alpha-CoV2O6 (C2/m) by DFT-HSE06 -> calculated E_g 3.23 eV